{"compound": "single Pt atom adsorbed on clean GaN(10-10)", "method": "transition-state theory on HSE06//r2SCAN+rVV10 with r2SCAN+rVV10's prefactor", "remark": "the same calculation in r2SCAN+rVV10 missed its lab check on barriers", "hopping rate per path in the second easiest direction at 25 °C [s⁻¹]": 8.6e-17, "hopping rate per path in the second easiest direction at 100 °C [s⁻¹]": 4.4e-11, "hopping rate per path in the second easiest direction at 250 °C [s⁻¹]": 0.00015, "hopping rate per path in the second easiest direction at 400 °C [s⁻¹]": 0.60}
{"compound": "single Ir atom adsorbed on clean AlN(10-10)", "method": "transition-state theory on r2SCAN+rVV10", "remark": "this method missed its lab check on barriers; assumes that the spin changes freely along the path", "hopping rate per path in the second easiest direction at 25 °C [s⁻¹]": 7.2e-12, "hopping rate per path in the second easiest direction at 100 °C [s⁻¹]": 4.3e-07, "hopping rate per path in the second easiest direction at 250 °C [s⁻¹]": 0.12, "hopping rate per path in the second easiest direction at 400 °C [s⁻¹]": 120}
{"compound": "Co adatom on Cu(110)", "method": "transition-state theory on PBEsol with r2SCAN+rVV10's prefactor", "remark": "the same calculation in r2SCAN+rVV10 missed its lab check on barriers", "hopping rate per path in the second easiest direction at 25 °C [s⁻¹]": 6.1e-17, "hopping rate per path in the second easiest direction at 100 °C [s⁻¹]": 3.8e-11, "hopping rate per path in the second easiest direction at 250 °C [s⁻¹]": 0.00015, "hopping rate per path in the second easiest direction at 400 °C [s⁻¹]": 0.70}
{"compound": "a single Ir adatom on W(110), with half a layer of O in threefold hollows (2×1)", "method": "transition-state theory on rev-vdW-DF2 with r2SCAN+rVV10's prefactor", "remark": "the same calculation in r2SCAN+rVV10 missed its lab check on barriers; the prefactor is assumed, and may be tenfold off", "hopping rate per path in the second easiest direction at 25 °C [s⁻¹]": 1.7e-29, "hopping rate per path in the second easiest direction at 100 °C [s⁻¹]": 3e-21, "hopping rate per path in the second easiest direction at 250 °C [s⁻¹]": 7.5e-12, "hopping rate per path in the second easiest direction at 400 °C [s⁻¹]": 1.2e-06}
{"compound": "single Ni adatom on clean NiSi(010) (Pnma setting with b as the shortest axis)", "method": "transition-state theory on RPBE with r2SCAN+rVV10's prefactor", "remark": "the same calculation in r2SCAN+rVV10 missed its lab check on barriers; the thin slab distorts; the surface is metastable, as it has a lower form", "hopping rate per path in the second easiest direction at 25 °C [s⁻¹]": 6.4e-22, "hopping rate per path in the second easiest direction at 100 °C [s⁻¹]": 4.5e-15, "hopping rate per path in the second easiest direction at 250 °C [s⁻¹]": 2.9e-07, "hopping rate per path in the second easiest direction at 400 °C [s⁻¹]": 0.0062}
{"compound": "a single Al adatom on bare NiAl(110)", "method": "transition-state theory on rev-vdW-DF2 with r2SCAN+rVV10's prefactor", "remark": "the same calculation in r2SCAN+rVV10 missed its lab check on barriers", "hopping rate per path in the second easiest direction at 25 °C [s⁻¹]": 1100, "hopping rate per path in the second easiest direction at 100 °C [s⁻¹]": 93000, "hopping rate per path in the second easiest direction at 250 °C [s⁻¹]": 1.4e+07, "hopping rate per path in the second easiest direction at 400 °C [s⁻¹]": 2.4e+08}
{"compound": "individual germanium atom on otherwise adsorbate-free silicon (100) with rows of buckled dimers forming a p(2×2) structure", "method": "transition-state theory on PBEsol with r2SCAN+rVV10's prefactor", "remark": "the same calculation in r2SCAN+rVV10 missed its lab check on barriers; probably depends on the cell's size", "hopping rate per path in the second easiest direction at 25 °C [s⁻¹]": 0.0033, "hopping rate per path in the second easiest direction at 100 °C [s⁻¹]": 4.2, "hopping rate per path in the second easiest direction at 250 °C [s⁻¹]": 15000, "hopping rate per path in the second easiest direction at 400 °C [s⁻¹]": 1.4e+06}
{"compound": "F adatom on Mo(110)", "method": "transition-state theory on PBEsol with r2SCAN+rVV10's prefactor", "remark": "the same calculation in r2SCAN+rVV10 missed its lab check on barriers", "hopping rate per path in the second easiest direction at 25 °C [s⁻¹]": 2.3e+07, "hopping rate per path in the second easiest direction at 100 °C [s⁻¹]": 2.7e+08, "hopping rate per path in the second easiest direction at 250 °C [s⁻¹]": 4.4e+09, "hopping rate per path in the second easiest direction at 400 °C [s⁻¹]": 2.1e+10}